When HfO<sub>2</sub>:(Y,Nb) in the polar Pca2₁ phase, on 3.12% and 3.12% of cation sites respectively (fully relaxed, one Hf<sub>30</sub>YNbO<sub>64</sub> SQS, uniform switching through the tetragonal P4_2/nmc structure) is calculated with PBEsol (remark: not checked against measurements), the ΔE<sub>sw</sub> (switching barrier) is 70.2 meV per formula unit, the relative energy of the reversed state (initial state = 0, dopants not redistributed) is -1.5 meV per formula unit and the P<sub>s</sub> along c (ΔP/2) is 54.2 μC/cm2.
We ran r2SCAN on a V_O+2H complex in a-Ga<sub>2</sub>O<sub>3</sub> (averaged across sites) (remark: a learned potential made the glass; not checked against measurements) and found that its reaction energy per H for filling the vacancy from H<sub>2</sub> gas (negative = favorable), charge state 0 when empty and 0 when filled, Fermi level at the CBM is 0.22 eV and its reaction energy per H for filling the vacancy from H<sub>2</sub> gas (negative = favorable), charge state +2 when empty and 0 when filled, Fermi level at the CBM is -0.50 eV.
When the splitting of SiHCH<sub>3</sub>* into CH<sub>3</sub>* and SiH* on the silicon-terminated (021) face of ZrSi<sub>2</sub> (c the shortest axis, b the longest) is calculated with RPBE//rev-vdW-DF2 (remark: not checked against measurements), the ΔE<sub>rxn</sub> (species adsorbed separately) is -0.25 eV.
When the complex formed by substitutional F on the O site and a vacant O site in ordered Hf<sub>0.5</sub>Zr<sub>0.5</sub>O<sub>2</sub> (space group Pc) (orthorhombic (polar), alternately stacked (001) planes of Hf and Zr, defect charge -3, first site: O–Hf 2.04–2.13 Å (×2) and O–Zr 2.17 Å (×1), second site: O–Zr 2.04–2.16 Å (×2) and O–Hf 2.13 Å (×1)) is calculated with r2SCAN (remark: such values missed their lab check), the defect-induced change in the 1s binding energy of one oxygen atom 2.1 Å from the center of the defect (initial-state model, relative to the perfect crystal) is 0.07 eV, the defect-induced change in the 1s binding energy of one oxygen atom 2.3 Å from the center of the defect (initial-state model, relative to the perfect crystal) is -0.75 eV, the defect-induced change in the 1s binding energy of one oxygen atom 3.2 Å from the center of the defect (initial-state model, relative to the perfect crystal) is -0.41 eV, the defect-induced change in the 1s binding energy of one oxygen atom 3.3 Å from the center of the defect (initial-state model, relative to the perfect crystal) is -0.78 eV, the defect-induced change in the 1s binding energy of one oxygen atom 3.4 Å from the center of the defect (initial-state model, relative to the perfect crystal) is -0.68 eV and the O 1s core-electron binding energy shift ΔCEBE referenced to defect-free bulk (initial-state model, mean of 2 atoms at a distance of 3.5 Å from the defect centre) is -0.32 eV.
We ran B2GP-PLYP-D3(BJ)//ωB97X-D3(BJ) on dissociative ionization of gaseous MnH(CO) to MnH⁺ + CO + 2e⁻ by electron impact (remark: not checked against measurements; spin-contaminated) and found that its 0 K thermochemical limit for the reaction is 7.43 eV.
When H<sub>2</sub>SO<sub>4</sub>-assisted hydrolysis of the Si–O bond in Si(CH<sub>3</sub>)<sub>3</sub>-OSiH<sub>3</sub> (a low-k organosilicate cluster model) in aqueous solution (1 M pre-complexed etchant, +3 explicit H2O, associative route) is calculated with LC-ωPBE-D3(BJ)/SMD//B3LYP-D4 (remark: this method missed its lab check; the change with temperature is unreliable), the common logarithm of the transition-state theory (TST) rate per bond per second with 1 molar pre-associated etchant at 80 °C is -2.1 and the common logarithm of the transition-state theory (TST) rate per bond per second with 1 molar pre-associated etchant at 160 °C is -0.9.
When the initial uptake of bis(ethylcyclopentadienyl)ruthenium after the inhibitor acetic acid (100 Pa; a layer with a one-molecule gap in each cell wherever it stays, which leaves SiOCH with none) on TiN(111), with a full layer of O in the places of the next N, and H on one O in three versus methylated amorphous SiO2 (a model of SiOCH), with 2.8 Si-CH3 and 1.4 OH per nm² (P<sub>prec</sub> = 10 Pa) is calculated with transition-state theory on rev-vdW-DF2//r2SCAN+rVV10 (no better than guessing on published processes) (remark: this method missed its lab check on sticking probabilities; first steps on ideal surfaces, not a film's selectivity; one patch of a glass that a learned potential made; the slab may have a lower form; this approach missed its lab check on selectivity; uptake on SiOCH may be too high; uptake on oxidised TiN is rough), the log₁₀ of the uptake selectivity ratio, oxidized TiN over SiOCH, at 250 °C is 2.3 and the log₁₀ of the uptake selectivity ratio, oxidized TiN over SiOCH, at 350 °C is 1.3.
We ran RPBE + defect scattering theory on a C interstitial in Mo (space group Im-3m) and found that its residual resistivity increase per at.% of defects, dilute limit is 5.42 μΩ cm per at.%.
We ran HISS on substitutional Te on the O site in monoclinic HfO<sub>2</sub> (O site with Hf coordination number 3 and average bond distance 2.08 Å, supercell moment 1 μB for charge +1, 0 μB for charge 0) (remark: it has rearranged away from the named sites; one charge is never the lowest (negative U); the host also self-traps holes; such values missed their lab check) and found that its spectral width of the emission at T = 0 K (h⁺ capture, initial q = 0) is 0.46 eV.
When the Si(NH<sub>2</sub>) + Cl⁻ channel of DEA to gaseous SiCl(NH<sub>2</sub>) is calculated with CCSD(T)//ωB97X-D3(BJ) (remark: not checked against measurements), the 0 K thermochemical limit for the reaction is 0.95 eV.
We ran r2SCAN on a free-standing 1.84 nm thick (111) film of CoSi2 (space group Fm-3m) (18 atomic layers, both faces Si-terminated and cut 0.77 Å above the next Co layer, with 8.2 N atoms/nm² adsorbed in an ordered layer on the top face) (remark: not checked against measurements; the adsorbed layer is unstable against desorbing as molecules) and found that its surface binding energy per adsorbed N atom with respect to ½ N<sub>2</sub> (negative if favourable, not ZPE-corrected) is 1.25 eV.
When the ledge along [1-11] on the (110)-oriented surface of intermetallic NiAl (space group Pm-3m) (no reconstruction, monolayer-high, from the (5 4 -1) vicinal surface with 10.5 Å wide terraces) is calculated with LDA on rescaled PBEsol geometries (remark: the same calculation in r2SCAN+rVV10 missed its lab check), the formation energy per step-edge period is 712 meV and the formation energy per unit length of step edge is 144.9 meV/Å.
When the etch step CH3Cl(g) → CH3 (on 1 Ni) + Cl (on 1 Ni) (CH3Cl breaking its C-Cl bond) on clean NiO(100) (A = 1.38 nm² per surface cell) is calculated with HSE06-D3(BJ)//r2SCAN+rVV10 (remark: not checked against measurements; no Hubbard U), the E<sub>ads</sub> of the reactant prior to reaction (more negative = stronger binding) is -0.53 eV and the reaction energy referenced to the separated reactants is 1.19 eV.
When substitutional Au on the Zn site in wurtzite ZnO (charge state -1, off-center Au, free-carrier scattering neglected, defect concentration 1×10²⁰ cm⁻³) is calculated with r2SCAN + T-matrix and Boltzmann transport (remark: this method missed its lab check on dopants that give free carriers; the longest shear waves are probably too slow), the average phonon-defect scattering rate at 0.5 THz due to the mass difference only is 0.054 ns⁻¹ and the average phonon-defect scattering rate at 1 THz due to the mass difference only is 1.1 ns⁻¹.
We ran r2SCAN-D4//ωB97X-D3(BJ) on gaseous Ir(PF3)2 (name: bis(trifluorophosphine)iridium) (remark: not checked against measurements) and found that its ionisation energy (vertical) is 8.18 eV, its first adiabatic ionization energy is 7.54 eV, its vertical first electron affinity is 1.82 eV, its adiabatic electron affinity E<sub>ea</sub> is 2.73 eV and its VDE (anion) is 3.31 eV.
When gaseous InCl3(PH3) (name: trichloro(phosphine)indium) is calculated with ωB97M-V without VV10//ωB97X-D3(BJ) (remark: not checked against measurements), the mean electronic polarisability at zero frequency is 15.8 Å3.
We ran HSE06-D3(BJ)//r2SCAN+rVV10 on the reaction SiH2* → SiH* + H* (decomposition of an adsorbed fragment; the group's H moves to a surface Si atom that is bonded to its site) bridging neighbouring atoms of two dimers in one row (Ge and Ge) on otherwise clean Si(001)-2×1 (2.36 nm² cell) (remark: r2SCAN+rVV10 missed its lab check on barriers; a state with two lone dangling bonds may have a lower, spin-polarized form) and found that its E<sub>a</sub> is 1.15 eV and its E<sub>a</sub>,rev is 0.93 eV.
We ran r2SCAN with semicore states on an In atom (bonded to 6 O at 2.12 to 2.24 Å) in amorphous In-Zn oxide (In:Zn = 2:1) (defect-free, quenched sample 1) (remark: such values missed their lab check, which had only other elements; a learned potential made the glass) and found that its QCC C_Q for In-115 is -116 MHz.
When an N atom (in C2H6N; bonded to 2 C, and to Si of the surface) of reacted SiH(NMe2)3 (split into C4H13N2Si (on Si) and C2H6N (on Si)) on bare Si(100) slab with p(2×2) dimer buckling (0.85 nm⁻² coverage) is calculated with r2SCAN ΔSCF on r2SCAN+rVV10 geometries (remark: its lab check passed, but had no case like this; other products may be lower), the BE(N 1s) relative to E<sub>vac</sub> of the surface prior to adsorption (single-line experimental calibration) is 403.37 eV.
When 4H-SiC:Sb (P63mc, [Sb] = 1.0×10²¹ cm⁻³, 2.08% of Si sites) (neutral impurity under periodic boundary conditions, hexagonal-layer site surrounded by 4 C, site-symmetry group 3m, cell held at the undoped r2SCAN lattice, without spin-orbit coupling) is calculated with LAK on r2SCAN geometries (remark: not checked against measurements; another form is close in energy, and other methods may prefer it), the no. of mobile electrons per dopant atom is 1.
We ran HSE06 on a vacancy of Ga next to a vacancy of O in InGaZnO4 (space group P2/m) (with its cations ordered, on the O site with 2 Ga + 2 Zn neighbours at a mean 2.03 Å, net spin 1 μB at charge +2 and 2 μB at charge +1, in a metastable form at charge +1) (remark: one charge is never the lowest (negative U); one charge would lose its carrier to a band; such energies were too low in their lab check) and found that its vertical photoionisation energy for electron release from charge state +1 is 1.34 eV and its E<sub>em</sub> for hole capture at q = +1 (vertical, if radiative) is 1.68 eV.
We ran ωB97X-D3(BJ) on gaseous Zr(vinyl)(OMe)3⁺ (doublet, cation of: trimethoxo(vinyl)zirconium) and found that its center–ligand internuclear distance R(Zr–C) is 2.499 Å, its center–ligand internuclear distance R(Zr–O) is 1.887 Å, its smallest ∠(C–Zr–O) is 102 °, its maximum C-Zr-O angle is 108 °, its minimum O-Zr-O angle is 113 ° and its largest angle subtended at Zr by two O atoms is 115 °.
When pentakis(dimethylamido)tantalum adsorbed on a full inhibitor layer of acetic acid (bound by AcOH + OH* → C2H3O2* + H2O; 3.4 per nm²) on OH-terminated amorphous SiO<sub>2</sub> (4.1 OH nm⁻²) (slab cell with a surface area of 1.45 nm²) is calculated with transition-state theory on optB88-vdW//r2SCAN+rVV10 (remark: not checked against measurements; one patch of a glass that a learned potential made; the slab has a lower form; with estimated vibrations), the common logarithm of k<sub>des</sub> in s⁻¹ for the molecularly adsorbed species leaving intact at 150 °C is 11.6.
We ran ωB97M-V/C-PCM//B3LYP-D4 on the aqueous cleavage of the Si-O bond of SiH-O at a corner of the cage Si4O6, whose other corners bear H (a cluster model of hydrogen silsesquioxane) by water (helped by H3PO4) (3 further explicit waters, etchant at 1 mol/L, associative path) (remark: this method missed its lab check; the change with temperature is unreliable; a lower path may exist) and found that its base-10 logarithm of the per-bond Eyring rate in s⁻¹ at 80 °C and an etchant concentration of 1 mol L⁻¹ is 1.9 and its base-10 logarithm of the per-bond Eyring rate in s⁻¹ at 160 °C and an etchant concentration of 1 mol L⁻¹ is 2.2.